DFT results

PdPtSi (F-43m, #216) by PBE (remark: without LO-TO splitting) -> top optical phonon 313 cm⁻¹
WS2, nanosheet by PBEsol (remark: without LO-TO splitting) -> top optical phonon 438 cm⁻¹